Relaxed structures from a DFT study of interstitial O near the interface of amorphous HfO2 on amorphous In2O3

They can include metastable forms and reference structures, such as a clean host or a free molecule. Learned potentials proposed many of the starting structures, and made any amorphous part.

A periodic cell (Hf40In52O159, charge -2), relaxed in r2SCAN:
251
Lattice="11 0 0 0 11 0 0 0 26.2338" pbc="T T T"
Hf 7.747 8.207 0.231
Hf 5.576 5.567 0.321
In 1.809 5.558 0.392
O 3.84 6.452 0.396
O 10.697 4.601 0.454
O 9.627 7.157 0.523
O 0.866 0.913 0.569
In 9.717 0.269 0.691
O 4.455 9.882 0.671
O 7.635 1.009 0.82
O 2.528 3.662 0.959
O 1.908 9.536 1.229
In 5.625 0.354 1.445
In 3.564 8.216 1.427
In 0.592 2.917 1.5
O 6.508 7.21 1.521
O 3.602 1.362 1.658
O 8.743 9.482 1.665
In 10.953 8.566 1.796
O 9.779 1.991 2.008
In 7.789 2.909 1.978
O 1.636 7.077 1.977
O 5.429 4.727 2.127
In 9.925 5.703 2.239
In 1.97 0.255 2.45
O 5.942 2.103 2.598
In 4.074 3.152 2.716
O 0.668 4.704 2.914
O 8.173 4.822 2.971
O 0.094 10.277 3.201
O 1.173 1.967 3.391
In 6.14 6.274 3.392
O 4.223 7.519 3.369
In 7.617 9.448 3.363
O 5.709 10.319 3.411
O 10.184 7.417 3.497
In 2.111 6.388 3.835
O 8.088 2.16 4.005
In 10.064 1.394 4.089
O 3.261 4.542 4.16
O 7.288 7.721 4.348
O 2.71 10.621 4.491
In 6.289 1.116 4.611
O 4.289 2.12 4.67
In 1.3 3.635 4.677
In 4.277 9.137 4.782
O 8.1 10.709 4.918
In 8.132 3.943 5.087
In 0.842 9.686 5.111
O 10.262 3.298 5.221
O 2.256 8.067 5.231
O 6.208 5.25 5.262
In 9.107 7.448 5.373
O 1.158 5.643 5.613
O 10.702 0.422 5.813
In 4.698 3.847 5.807
O 8.906 5.57 6.055
In 3.202 0.971 6.153
O 6.646 2.667 6.184
O 5.134 10.873 6.193
O 10.446 8.765 6.415
O 1.81 2.6 6.463
O 4.707 8.07 6.567
In 8.948 10.297 6.76
In 10.642 4.818 6.908
In 2.561 6.736 6.929
In 6.046 6.468 7.101
O 7.777 8.169 7.061
O 4.143 5.345 7.203
O 4.211 2.445 7.492
In 0.278 1.612 7.56
O 1.913 10.919 7.632
In 5.71 9.515 7.849
In 6.082 1.578 7.88
O 9.877 3.142 7.936
O 1.476 5.023 8.128
O 7.412 10.907 8.128
O 10.123 0.058 8.434
O 1.625 7.716 8.484
In 2.902 3.644 8.563
O 7.184 5.293 8.599
O 9.848 6.027 8.607
In 0.48 9.407 8.595
O 4.718 0.048 9.028
In 8.237 7.332 8.996
O 6.017 7.801 9.016
O 1.508 2.162 9.413
In 9.019 4.092 9.53
In 2.72 0.407 9.645
In 0.68 6.178 9.626
O 6.495 2.396 9.733
O 9.688 8.808 9.666
In 8.661 10.907 10.033
O 4.023 4.378 10.1
In 6.048 4.449 10.148
O 1.453 9.975 10.449
O 9.409 1.877 10.714
O 10.72 4.591 10.665
In 5.561 0.863 10.926
O 6.671 10.033 10.872
O 7.953 7.362 11.14
In 5.714 8.026 11.115
In 0.401 2.684 11.2
O 3.625 7.428 11.222
O 7.887 4.311 11.327
O 3.586 1.187 11.418
O 0.656 7.072 11.477
O 5.787 5.917 11.679
In 9.793 8.22 11.754
In 2.075 8.607 11.889
O 1.98 4.215 11.983
In 3.738 5.413 11.983
O 9.085 10.233 12.02
O 6.805 1.177 12.52
In 8.332 2.595 12.474
In 7.666 5.954 12.723
In 0.25 5.355 12.821
O 0.942 1.435 12.877
In 2.979 2.414 13.076
O 10.253 3.558 13.057
O 4.62 3.676 13.128
O 5.887 8.601 13.185
In 7.22 10.222 13.178
O 9.557 6.749 13.341
O 0.254 8.981 13.262
In 10.413 10.869 13.476
O 3.193 9.09 13.558
O 9.23 1.47 14.085
O 3.983 6.071 14.147
O 7.268 3.438 14.239
O 1.626 3.772 14.477
O 3.639 1.065 14.629
O 6.734 5.989 14.578
O 8.824 9.294 14.63
Hf 0.123 2.541 14.704
O 0.818 6.339 14.652
Hf 4.566 8.067 14.72
Hf 5.468 4.263 14.827
In 2.272 10.451 14.809
Hf 10.501 7.924 15.083
O 6.884 0.272 15.156
O 0.484 0.444 15.255
Hf 2.459 5.446 15.516
Hf 7.948 2.127 15.666
O 1.241 8.768 15.666
O 9.682 3.523 15.751
O 6.242 8.392 15.832
O 3.671 3.839 15.98
O 3.895 9.723 16.054
Hf 4.934 0.587 16.184
O 9.247 6.452 16.25
O 5.921 2.545 16.288
O 3.391 7.141 16.335
Hf 7.18 6.777 16.463
Hf 8.087 9.985 16.47
O 9.13 0.737 16.64
O 0.888 2.353 16.722
O 5.741 5.319 16.731
O 10.062 9.269 16.877
Hf 9.391 4.67 17.333
O 1.766 4.997 17.367
Hf 2.284 8.469 17.355
Hf 0.087 0.666 17.465
O 8.037 3.155 17.549
O 6.257 10.671 17.5
Hf 2.6 3.056 17.65
O 3.681 1.106 17.653
O 7.861 8.303 17.76
O 1.558 10.352 17.864
Hf 6.25 3.933 18.029
O 0.687 7.407 18.081
O 7.666 5.56 18.271
O 4.425 3.354 18.59
O 10.631 4.39 18.803
Hf 9.935 8.533 18.786
O 8.51 10.298 18.828
O 1.511 1.568 19.033
O 10.067 1.514 19.075
Hf 6.587 9.611 19.127
O 3.18 8.975 19.171
Hf 1.249 5.748 19.337
O 5.859 7.766 19.345
Hf 2.95 0.076 19.398
O 2.155 3.815 19.631
O 3.177 6.208 19.559
O 9.062 7.123 19.895
O 4.971 10.587 20
O 6.147 4.385 20.114
Hf 0.257 2.846 20.153
Hf 7.142 6.331 20.244
O 10.576 9.833 20.175
Hf 8.936 0.526 20.445
Hf 4.048 7.623 20.49
O 7.218 1.725 20.64
Hf 4.122 3.574 20.555
O 0.529 7.318 20.584
O 3.702 1.618 20.833
O 7.235 10.161 21.045
O 0.312 4.808 21.187
O 1.979 10.665 21.243
O 8.459 5.027 21.254
O 9.592 2.402 21.402
O 5.468 6.586 21.486
Hf 5.653 0.668 21.635
Hf 0.858 9.005 21.668
Hf 9.93 6.431 21.787
Hf 7.466 3.422 21.865
O 1.112 2.368 21.992
O 3.221 4.655 21.984
O 7.79 7.486 21.984
O 2.79 8.005 22.012
O 5.403 2.789 22.202
O 9.384 0.002 22.365
O 10.029 8.401 22.531
Hf 2.531 0.99 22.845
Hf 8.024 9.485 22.89
O 4.298 10.928 22.883
Hf 1.359 4.337 22.996
O 0.715 6.381 23.144
O 6.477 4.771 23.189
Hf 10.242 1.664 23.309
O 6.871 0.341 23.443
Hf 6.448 6.828 23.393
O 6.065 8.835 23.501
O 8.27 2.834 23.615
Hf 4.479 4.346 23.631
O 0.819 0.493 23.831
O 3.001 2.78 23.796
O 9.32 6.105 23.849
O 1.093 8.941 23.763
O 4.531 6.397 23.931
Hf 2.599 7.251 23.963
O 10.873 3.493 24.072
O 2.482 5.157 24.508
Hf 10.482 7.743 24.609
O 8.599 8.609 24.612
Hf 4.994 10.162 24.81
O 3.054 0.425 24.933
O 3.357 8.867 24.91
O 9.301 1.002 25.008
Hf 7.36 1.635 25.095
In 9.256 4.462 25.089
O 6.923 6.562 25.375
Hf 1.604 10.131 25.438
O 5.406 1.181 25.566
O 4.899 3.93 25.554
O 1.231 7.269 25.588
In 3.499 2.236 25.895
O 6.703 9.78 25.924
O 10.684 9.522 26.012
O 7.698 3.577 26.15

A periodic cell (Hf40In52O159, charge -1, net moment 1 μB), relaxed in r2SCAN:
251
Lattice="11 0 0 0 11 0 0 0 26.2338" pbc="T T T"
O 9.619 7.143 0.245
Hf 7.755 8.185 0.183
Hf 5.517 5.514 0.282
O 10.987 4.547 0.423
In 1.823 5.631 0.441
O 4.104 10.073 0.545
In 9.852 0.232 0.599
O 1.117 0.754 0.627
O 3.844 6.471 0.603
O 7.721 0.956 0.788
O 2.688 3.678 0.966
In 5.673 0.326 1.343
In 0.772 2.887 1.436
In 4.252 8.285 1.562
O 2.161 9.146 1.57
O 3.698 1.34 1.683
O 6.411 7.381 1.66
O 8.741 9.353 1.674
O 9.919 1.983 1.871
In 10.745 8.392 1.891
In 7.911 2.85 2.003
O 5.563 4.662 2.08
O 1.391 7.047 2.117
In 2.108 0.133 2.488
O 6.061 2.022 2.626
In 4.187 3.099 2.699
O 1.007 4.78 2.94
O 8.221 4.728 3.02
O 5.607 10.152 3.23
O 0.091 10.275 3.172
O 1.344 1.952 3.328
In 7.476 9.184 3.285
In 6.464 5.971 3.43
O 4.239 7.433 3.501
In 10.118 5.346 3.59
O 10.065 7.47 3.748
In 10.258 1.368 3.896
In 2.367 6.389 3.865
O 8.228 1.982 4.06
O 3.48 4.479 4.2
In 6.324 0.941 4.537
O 7.173 7.581 4.479
O 2.663 10.548 4.532
O 4.343 1.98 4.679
O 10.394 3.408 4.736
In 1.536 3.576 4.692
In 4.217 9.042 4.897
O 7.879 10.415 4.932
In 0.766 9.594 5.073
O 2.207 8.037 5.307
O 6.397 5.007 5.398
In 8.286 3.578 5.468
O 1.28 5.562 5.609
In 8.948 7.529 5.634
O 10.684 0.495 5.739
O 9.223 5.494 5.667
In 4.799 3.695 5.827
In 3.193 0.864 6.156
O 6.697 2.372 6.22
O 5.08 10.661 6.191
O 1.826 2.554 6.481
O 10.341 8.893 6.498
O 4.595 7.891 6.672
In 8.968 10.557 6.665
In 10.736 4.943 7.029
In 2.615 6.72 7.03
In 6.016 6.316 7.143
O 4.172 5.177 7.246
O 7.568 7.864 7.184
O 9.628 3.105 7.432
O 4.21 2.322 7.487
In 0.303 1.583 7.554
O 1.868 10.879 7.62
In 6.001 1.347 7.877
In 5.71 9.311 7.9
O 7.39 10.743 8.087
O 1.555 5.014 8.159
O 10.072 6.457 8.322
O 10.1 0.093 8.419
In 2.95 3.592 8.546
O 7.269 5.128 8.597
O 1.68 7.693 8.599
In 0.353 9.267 8.592
O 4.691 10.934 9.026
In 8.254 7.156 9.092
O 5.939 7.622 9.124
In 8.683 3.478 9.341
O 1.49 2.148 9.378
In 2.647 0.329 9.615
O 6.615 2.36 9.611
In 0.689 6.053 9.732
O 9.547 8.843 9.705
O 10.433 4.349 9.991
In 8.608 10.79 10.007
O 4.026 4.176 10.189
In 6.018 4.465 10.179
O 1.331 9.97 10.453
O 9.313 1.794 10.637
O 6.666 9.988 10.845
In 5.567 0.796 10.877
In 0.338 2.869 11.1
O 7.91 7.285 11.192
In 5.67 7.987 11.177
O 3.588 1.118 11.35
O 7.817 4.247 11.299
O 3.557 7.42 11.254
O 1.656 4.723 11.539
O 0.449 7.142 11.461
O 5.722 5.881 11.735
In 9.674 8.256 11.824
In 1.984 8.592 11.874
In 3.643 5.408 11.969
O 9.025 10.278 12.068
In 8.27 2.577 12.434
O 6.72 1.179 12.511
O 0.951 1.585 12.747
In 7.658 5.841 12.751
O 10.217 3.674 12.877
In 3.028 2.237 13.045
In 0.213 5.5 12.959
O 4.449 3.695 13.119
O 5.828 8.664 13.193
In 7.19 10.247 13.235
O 0.199 9.036 13.292
In 10.476 10.979 13.35
O 9.487 6.779 13.413
O 3.12 9.082 13.549
O 9.264 1.566 14.02
O 7.205 3.498 14.167
O 1.591 3.934 14.226
O 3.967 6.087 14.156
O 3.651 1.02 14.603
Hf 0.117 2.654 14.615
O 6.701 6.027 14.585
O 0.773 6.438 14.749
Hf 4.519 8.097 14.722
O 8.75 9.308 14.675
Hf 5.393 4.324 14.812
In 2.248 10.44 14.832
O 6.897 0.358 15.15
O 0.502 0.55 15.14
Hf 10.438 8.033 15.141
Hf 2.426 5.509 15.527
Hf 7.936 2.217 15.619
O 9.679 3.647 15.653
O 1.201 8.837 15.71
O 6.169 8.431 15.841
O 3.592 3.863 15.927
O 3.869 9.76 16.071
Hf 4.93 0.627 16.196
O 5.9 2.613 16.251
O 9.223 6.54 16.265
O 3.341 7.189 16.327
Hf 7.143 6.844 16.459
Hf 8.087 10.083 16.493
O 9.142 0.843 16.588
O 0.894 2.455 16.603
O 5.695 5.361 16.715
O 10.053 9.376 16.898
Hf 9.389 4.751 17.296
Hf 0.094 0.771 17.412
O 1.743 5.064 17.369
Hf 2.266 8.523 17.385
O 8.036 3.236 17.476
O 6.249 10.73 17.485
O 3.671 1.18 17.623
Hf 2.572 3.131 17.656
O 7.839 8.377 17.745
O 1.531 10.422 17.861
Hf 6.241 3.994 18.015
O 0.658 7.487 18.12
O 7.65 5.617 18.251
O 4.4 3.45 18.559
O 10.613 4.463 18.782
Hf 9.927 8.623 18.821
O 8.485 10.378 18.804
O 1.504 1.678 18.946
O 10.083 1.56 19.035
Hf 6.573 9.663 19.123
O 3.19 9.043 19.163
O 5.853 7.816 19.346
Hf 2.942 0.147 19.374
Hf 1.211 5.835 19.378
O 2.137 3.901 19.635
O 3.148 6.286 19.554
O 9.053 7.196 19.893
O 4.961 10.669 19.944
Hf 0.244 2.929 20.133
O 6.13 4.455 20.094
Hf 7.147 6.39 20.24
O 10.517 9.907 20.236
Hf 8.925 0.595 20.421
Hf 4.094 3.641 20.538
Hf 4.046 7.68 20.487
O 7.191 1.777 20.594
O 0.511 7.417 20.642
O 3.689 1.681 20.767
O 7.196 10.21 21.04
O 0.293 4.906 21.18
O 1.963 10.723 21.18
O 9.575 2.484 21.33
O 8.444 5.105 21.269
O 5.477 6.66 21.516
Hf 5.624 0.725 21.591
Hf 0.859 9.099 21.742
Hf 7.45 3.467 21.826
Hf 9.902 6.522 21.839
O 1.121 2.489 21.957
O 3.214 4.709 22.001
O 7.815 7.547 21.992
O 2.783 8.04 22
O 5.369 2.824 22.168
O 9.285 0.114 22.352
O 10.035 8.508 22.603
Hf 2.456 1.002 22.837
O 4.273 10.92 22.79
Hf 8.031 9.543 22.889
Hf 1.314 4.393 23.01
O 6.467 4.763 23.185
O 0.662 6.431 23.212
Hf 10.201 1.77 23.269
Hf 6.497 6.79 23.399
O 6.798 0.295 23.519
O 8.177 2.746 23.511
Hf 4.463 4.323 23.627
O 6.149 8.802 23.573
O 0.727 0.565 23.652
O 2.985 2.771 23.829
O 1.2 9.019 23.826
O 9.22 6.257 23.876
Hf 2.634 7.242 23.927
O 10.75 3.635 24.007
O 4.584 6.354 24.022
O 2.479 5.181 24.517
Hf 10.513 7.876 24.666
O 8.673 8.943 24.731
Hf 5.03 10.227 24.674
O 3.008 0.338 24.842
O 3.571 8.767 24.811
O 9.348 1.085 25.01
Hf 7.411 1.729 25.099
In 9.399 4.762 25.34
O 6.909 6.553 25.449
O 4.933 3.893 25.544
O 5.429 1.206 25.554
O 1.374 7.413 25.614
Hf 1.952 9.837 25.741
In 3.475 2.147 25.888
O 6.454 9.673 26.146
O 7.84 3.598 26.159
O 10.906 9.488 26.198

A periodic cell (Hf40In52O159), relaxed in r2SCAN:
251
Lattice="11 0 0 0 11 0 0 0 26.2338" pbc="T T T"
O 10.885 9.482 0.008
O 4.108 6.982 0.15
Hf 7.707 8.139 0.185
O 5.91 9.513 0.201
O 9.513 7.178 0.285
O 10.825 4.495 0.44
Hf 5.607 5.451 0.378
In 9.801 0.21 0.611
O 1.036 0.793 0.577
O 7.72 0.907 0.709
In 1.57 5.651 0.678
O 2.619 3.576 0.983
O 3.701 5.896 1.078
O 2.817 9.666 1.13
In 5.752 0.364 1.356
In 0.7 2.83 1.39
O 3.795 1.254 1.593
In 4.495 8.486 1.619
O 6.505 7.189 1.684
O 8.636 9.376 1.657
O 9.852 1.944 1.903
In 10.66 8.365 1.919
In 7.894 2.888 2.058
O 5.712 4.491 2.131
O 1.396 7.264 2.136
In 2.119 0.135 2.455
O 6.11 1.94 2.691
In 4.184 3.038 2.692
O 1 4.757 2.855
O 8.263 4.712 3.09
O 5.552 9.99 3.067
O 0.176 10.196 3.092
O 1.347 1.932 3.291
In 7.485 9.125 3.333
In 6.5 5.916 3.488
O 4.251 7.462 3.464
In 10.16 5.359 3.63
O 9.915 7.478 3.745
In 2.365 6.435 3.767
In 10.271 1.419 3.921
O 8.243 1.996 4.125
O 3.496 4.489 4.147
O 2.666 10.541 4.508
In 6.338 0.952 4.61
In 1.566 3.593 4.639
O 7.096 7.571 4.555
O 4.336 1.984 4.656
O 10.433 3.426 4.758
In 4.204 9.015 4.909
O 7.842 10.416 4.92
In 0.773 9.581 5.049
O 2.213 8.033 5.296
O 6.4 4.994 5.443
In 8.288 3.587 5.513
O 1.258 5.574 5.536
O 10.683 0.461 5.703
O 9.222 5.489 5.686
In 8.918 7.51 5.681
In 4.778 3.7 5.819
In 3.185 0.857 6.135
O 5.089 10.661 6.134
O 6.676 2.384 6.246
O 1.817 2.543 6.428
O 10.336 8.888 6.474
O 4.587 7.899 6.694
In 8.964 10.546 6.655
In 10.752 4.923 7.01
In 2.596 6.716 6.995
O 4.151 5.176 7.23
In 5.994 6.319 7.178
O 7.556 7.887 7.218
O 9.621 3.091 7.42
In 0.312 1.577 7.531
O 4.191 2.315 7.472
O 1.867 10.879 7.603
In 5.988 1.363 7.903
In 5.723 9.309 7.909
O 1.556 5.015 8.125
O 7.387 10.757 8.068
O 10.068 6.45 8.297
O 10.103 0.092 8.396
In 2.953 3.6 8.544
O 7.27 5.124 8.6
O 1.675 7.688 8.577
In 0.357 9.267 8.581
O 4.693 10.93 9.008
In 8.262 7.145 9.103
O 5.928 7.607 9.133
In 8.69 3.477 9.335
O 1.495 2.15 9.357
In 2.649 0.33 9.6
O 6.613 2.36 9.632
In 0.688 6.059 9.71
O 9.554 8.844 9.698
O 10.448 4.345 9.962
In 8.614 10.789 9.998
O 4.034 4.188 10.178
In 6.028 4.462 10.193
O 1.338 9.969 10.442
O 9.322 1.791 10.626
O 6.676 9.983 10.822
In 5.571 0.781 10.884
In 0.349 2.875 11.087
O 7.918 7.286 11.195
In 5.679 7.981 11.184
O 3.593 1.114 11.337
O 7.837 4.25 11.292
O 3.566 7.421 11.26
O 0.457 7.145 11.448
O 1.661 4.724 11.523
O 5.732 5.875 11.749
In 9.686 8.26 11.819
In 1.992 8.595 11.87
In 3.646 5.409 11.962
O 9.033 10.279 12.065
In 8.278 2.573 12.423
O 6.73 1.172 12.512
O 0.963 1.592 12.738
In 7.679 5.836 12.751
O 10.227 3.677 12.863
In 0.226 5.504 12.95
In 3.041 2.231 13.036
O 4.449 3.698 13.113
O 5.833 8.677 13.193
In 7.205 10.246 13.242
O 0.212 9.046 13.291
In 10.495 10.992 13.328
O 9.504 6.785 13.41
O 3.124 9.081 13.554
O 9.274 1.571 14.012
O 7.21 3.511 14.152
O 1.594 3.949 14.223
O 3.984 6.091 14.162
O 3.659 1.02 14.601
Hf 0.127 2.663 14.605
O 6.72 6.04 14.58
O 0.791 6.455 14.734
Hf 4.527 8.104 14.723
O 8.754 9.304 14.683
Hf 5.397 4.34 14.799
In 2.253 10.44 14.832
O 6.906 0.369 15.148
O 0.509 0.556 15.134
Hf 10.454 8.041 15.133
Hf 2.433 5.523 15.524
Hf 7.942 2.229 15.604
O 9.69 3.662 15.637
O 1.211 8.841 15.727
O 6.176 8.443 15.845
O 3.596 3.873 15.925
O 3.871 9.768 16.084
Hf 4.935 0.637 16.194
O 5.907 2.625 16.244
O 9.247 6.558 16.265
O 3.35 7.197 16.333
Hf 7.16 6.857 16.442
Hf 8.097 10.097 16.489
O 9.146 0.861 16.587
O 0.895 2.459 16.602
O 5.705 5.38 16.703
O 10.069 9.414 16.907
Hf 9.409 4.76 17.281
Hf 0.094 0.771 17.4
O 1.738 5.075 17.366
Hf 2.287 8.536 17.395
O 8.048 3.254 17.459
O 6.262 10.739 17.478
O 3.672 1.189 17.624
Hf 2.575 3.14 17.644
O 7.856 8.39 17.754
O 1.538 10.431 17.873
Hf 6.25 4.006 17.992
O 0.67 7.506 18.135
O 7.663 5.635 18.234
O 4.408 3.464 18.544
O 10.613 4.467 18.787
Hf 9.935 8.639 18.813
O 8.494 10.396 18.817
O 10.091 1.569 19.04
O 1.506 1.686 18.952
Hf 6.582 9.686 19.119
O 3.189 9.058 19.204
Hf 2.935 0.165 19.372
Hf 1.214 5.842 19.371
O 5.846 7.852 19.358
O 2.139 3.908 19.628
O 3.151 6.296 19.564
O 9.078 7.2 19.896
O 4.979 10.736 19.904
Hf 0.25 2.94 20.13
O 6.157 4.468 20.073
Hf 7.162 6.411 20.197
O 10.515 9.905 20.257
Hf 8.958 0.601 20.429
Hf 4.11 3.674 20.516
Hf 4.035 7.682 20.521
O 7.226 1.804 20.594
O 0.524 7.426 20.659
O 3.681 1.713 20.775
O 7.201 10.243 21.055
O 0.299 4.916 21.182
O 1.949 10.745 21.211
O 9.594 2.492 21.349
O 8.445 5.138 21.28
Hf 5.642 0.787 21.526
O 5.509 6.652 21.477
Hf 7.47 3.497 21.828
Hf 9.917 6.535 21.836
Hf 0.872 9.093 21.754
O 1.103 2.466 21.983
O 3.209 4.721 21.962
O 7.818 7.594 21.986
O 5.395 2.859 22.14
O 2.791 8.062 22.058
O 9.338 0.125 22.378
O 10.027 8.519 22.646
O 4.277 10.95 22.725
Hf 2.487 1.067 22.813
Hf 8.067 9.552 22.873
Hf 1.346 4.452 23.018
O 6.478 4.788 23.198
O 0.66 6.45 23.217
Hf 10.262 1.781 23.278
Hf 6.492 6.808 23.365
O 6.812 0.346 23.509
O 8.252 2.843 23.542
Hf 4.449 4.412 23.604
O 6.177 8.847 23.617
O 0.826 0.576 23.801
O 3.012 2.826 23.791
O 9.213 6.268 23.894
O 4.559 6.453 23.86
O 1.154 9.004 23.859
O 10.798 3.641 24.01
Hf 2.64 7.301 24.051
O 2.533 5.222 24.502
Hf 5.04 10.312 24.526
Hf 10.482 7.851 24.702
O 8.595 9.011 24.795
O 3.134 0.449 24.87
O 3.527 8.969 24.853
O 9.375 1.143 25.019
Hf 7.432 1.772 25.078
In 9.331 4.668 25.244
O 6.881 6.553 25.416
O 4.962 3.924 25.515
O 5.478 1.165 25.559
O 1.273 7.301 25.64
Hf 1.805 10.087 25.574
In 3.534 2.256 25.863
O 7.747 3.627 26.2

A periodic cell (Hf40In52O159), relaxed in r2SCAN:
251
Lattice="11 0 0 0 11 0 0 0 26.2338" pbc="T T T"
O 10.832 9.512 0.005
O 6.026 9.608 0.096
Hf 7.6 8.17 0.192
O 9.488 7.166 0.267
Hf 5.666 5.439 0.435
O 0.973 0.887 0.536
O 10.928 4.562 0.488
In 1.801 5.567 0.523
In 9.723 0.21 0.676
O 7.696 0.951 0.765
O 3.879 6.048 0.895
O 2.652 3.57 0.994
O 2.65 9.796 1.015
In 5.706 0.275 1.403
In 0.692 2.868 1.418
In 3.6 8.056 1.516
O 3.774 1.238 1.586
O 6.629 7.055 1.643
O 8.625 9.358 1.66
O 9.847 1.963 1.936
In 10.694 8.296 1.857
In 7.856 2.861 2.097
O 1.609 7.301 2.077
O 5.751 4.426 2.158
In 2.092 0.169 2.464
O 6.079 1.902 2.695
In 4.198 3.012 2.717
O 1.046 4.792 2.916
O 0.189 10.155 3.039
O 8.288 4.674 3.115
O 1.332 1.944 3.29
In 7.451 9.143 3.328
O 5.603 10.137 3.276
O 4.222 7.459 3.43
In 6.538 5.89 3.476
In 10.172 5.312 3.648
O 10.096 7.44 3.742
In 2.341 6.367 3.848
In 10.249 1.412 3.947
O 8.222 1.975 4.146
O 3.513 4.461 4.178
O 7.18 7.541 4.51
O 2.657 10.527 4.494
In 6.325 0.894 4.609
O 4.314 1.959 4.679
In 1.578 3.565 4.675
O 10.44 3.401 4.776
In 4.229 9.028 4.856
O 7.903 10.383 4.942
In 0.765 9.535 5.006
O 2.223 8.014 5.297
O 6.413 4.98 5.437
In 8.284 3.574 5.53
O 1.282 5.54 5.599
O 10.713 0.43 5.696
O 9.245 5.477 5.698
In 8.964 7.503 5.66
In 4.795 3.673 5.838
In 3.18 0.828 6.153
O 6.665 2.366 6.248
O 5.081 10.653 6.186
O 1.82 2.521 6.454
O 10.367 8.865 6.477
O 4.614 7.883 6.643
In 8.985 10.519 6.672
In 2.629 6.712 7.019
In 10.758 4.912 7.052
O 4.178 5.165 7.246
In 6.018 6.31 7.16
O 7.581 7.865 7.197
O 9.619 3.077 7.423
In 0.315 1.558 7.54
O 4.19 2.295 7.492
O 1.872 10.863 7.626
In 5.988 1.337 7.903
In 5.717 9.298 7.892
O 7.394 10.736 8.083
O 1.576 5.007 8.154
O 10.095 6.461 8.314
O 10.111 0.08 8.4
In 2.961 3.583 8.56
O 7.283 5.12 8.595
O 1.707 7.684 8.598
In 0.375 9.252 8.584
O 4.697 10.912 9.032
In 8.274 7.143 9.093
O 5.934 7.608 9.12
In 8.685 3.462 9.337
O 1.496 2.139 9.368
In 2.654 0.321 9.614
O 6.617 2.354 9.625
In 0.709 6.051 9.729
O 9.562 8.842 9.697
O 10.45 4.335 9.944
In 8.615 10.781 9.999
O 4.04 4.173 10.194
In 6.031 4.465 10.183
O 1.333 9.967 10.453
O 9.323 1.783 10.63
O 6.679 9.98 10.85
In 5.572 0.783 10.885
In 0.346 2.873 11.084
O 7.921 7.284 11.187
In 5.682 7.982 11.175
O 3.595 1.113 11.346
O 7.837 4.249 11.289
O 3.569 7.422 11.261
O 1.661 4.726 11.524
O 0.46 7.144 11.458
O 5.735 5.877 11.741
In 9.686 8.259 11.816
In 1.994 8.594 11.873
In 3.65 5.411 11.961
O 9.035 10.278 12.064
In 8.275 2.574 12.42
O 6.726 1.179 12.514
O 0.963 1.596 12.739
In 7.676 5.838 12.747
O 10.226 3.678 12.857
In 3.04 2.237 13.032
In 0.224 5.504 12.955
O 4.446 3.704 13.118
O 5.832 8.668 13.193
In 7.2 10.245 13.23
O 0.206 9.048 13.292
In 10.497 10.998 13.318
O 9.501 6.786 13.41
O 3.124 9.09 13.553
O 9.271 1.573 14.01
O 7.208 3.519 14.149
O 1.588 3.956 14.223
O 3.981 6.096 14.16
O 3.655 1.029 14.601
Hf 0.122 2.666 14.602
O 6.718 6.046 14.579
O 0.788 6.462 14.735
Hf 4.525 8.108 14.718
O 8.744 9.301 14.68
Hf 5.395 4.346 14.798
In 2.249 10.451 14.826
O 6.899 0.373 15.142
O 0.503 0.561 15.132
Hf 10.449 8.047 15.128
Hf 2.431 5.529 15.519
Hf 7.935 2.234 15.597
O 9.685 3.667 15.63
O 1.207 8.852 15.717
O 6.169 8.45 15.848
O 3.591 3.878 15.924
O 3.865 9.775 16.082
Hf 4.932 0.642 16.19
O 5.9 2.631 16.239
O 9.243 6.564 16.262
O 3.345 7.202 16.331
Hf 7.155 6.865 16.439
Hf 8.094 10.103 16.479
O 9.137 0.869 16.584
O 0.887 2.464 16.601
O 5.7 5.387 16.702
O 10.068 9.43 16.901
Hf 9.403 4.765 17.273
Hf 0.081 0.776 17.396
O 1.732 5.079 17.362
Hf 2.28 8.545 17.38
O 8.041 3.261 17.451
O 6.263 10.749 17.472
O 3.664 1.194 17.62
Hf 2.568 3.145 17.637
O 7.86 8.401 17.746
O 1.529 10.441 17.866
Hf 6.245 4.013 17.989
O 0.664 7.508 18.115
O 7.66 5.643 18.229
O 4.401 3.467 18.539
O 10.605 4.471 18.781
Hf 9.932 8.645 18.804
O 8.497 10.404 18.821
O 10.081 1.578 19.041
O 1.497 1.692 18.951
Hf 6.586 9.697 19.112
O 3.176 9.076 19.19
O 5.841 7.87 19.335
Hf 2.923 0.178 19.359
Hf 1.206 5.844 19.356
O 2.131 3.913 19.623
O 3.141 6.301 19.561
O 9.057 7.229 19.902
O 4.975 10.757 19.882
Hf 0.24 2.945 20.128
O 6.149 4.476 20.065
Hf 7.155 6.418 20.19
O 10.521 9.916 20.243
Hf 8.96 0.607 20.437
Hf 4.102 3.697 20.509
Hf 4.02 7.704 20.498
O 7.231 1.82 20.586
O 0.505 7.429 20.628
O 3.67 1.728 20.779
O 7.198 10.261 21.057
O 0.287 4.906 21.179
O 1.934 10.767 21.215
O 8.454 5.137 21.25
O 9.593 2.495 21.357
O 5.49 6.667 21.428
Hf 5.638 0.805 21.494
Hf 0.859 9.098 21.727
Hf 7.47 3.513 21.826
Hf 9.915 6.529 21.827
O 1.088 2.463 21.995
O 3.186 4.702 21.967
O 7.802 7.573 22.006
O 2.778 8.112 22.03
O 5.39 2.873 22.132
O 9.358 0.123 22.389
O 10.023 8.514 22.623
O 4.298 10.959 22.706
Hf 2.513 1.081 22.792
Hf 8.076 9.541 22.869
Hf 1.339 4.428 23.011
O 0.73 6.459 23.145
O 6.478 4.82 23.168
Hf 10.229 1.811 23.304
Hf 6.391 6.851 23.34
O 6.821 0.38 23.529
O 8.243 2.827 23.527
Hf 4.466 4.393 23.601
O 6.156 8.888 23.576
O 4.465 6.422 23.727
O 3.012 2.829 23.792
O 0.848 0.632 23.865
O 9.296 6.268 23.896
O 1.136 9.048 23.853
O 10.787 3.661 24.04
Hf 2.551 7.274 24.002
O 2.498 5.199 24.544
Hf 5.176 10.443 24.521
Hf 10.442 7.882 24.709
O 3.199 0.453 24.828
O 8.581 9.002 24.776
O 3.514 9.051 24.827
O 9.361 1.152 25.05
Hf 7.451 1.859 25.136
In 9.405 4.784 25.354
O 6.793 6.602 25.362
O 5.007 3.922 25.497
Hf 1.635 10.314 25.497
O 5.513 1.236 25.593
O 1.199 7.262 25.623
O 3.873 7.893 25.641
In 3.576 2.269 25.865
O 7.809 3.68 26.221
